Computed values

At the r²SCAN level, Zn₂Ga₂O₅ [#160] shows a closest Ga–O contact distance of 1.83 Å and a closest Zn–O contact distance of 1.96 Å.
According to r2SCAN+U, CaFe₂Sb₂(PO₄)₆ [#148] has a vibrational Helmholtz free energy at 50 K of 93 meV/atom, a vibrational Helmholtz free energy at 100 K of 92 meV/atom, a vibrational Helmholtz free energy at 200 K of 84 meV/atom, a vibrational Helmholtz free energy at 298 K of 71 meV/atom, a vibrational Helmholtz free energy at 600 K of -1 meV/atom and a vibrational Helmholtz free energy at 1000 K of -147 meV/atom.